{"compound": "Cd2Mg3ZnTe6", "space_group": "P1, No. 1", "method": "HSE", "remark": "doubtful: it includes the strain energy of another functional's geometry", "alloy formation enthalpy from the Cc parent compounds CdZn2Te3 and CdMg2Te3 [meV/atom]": 3.502}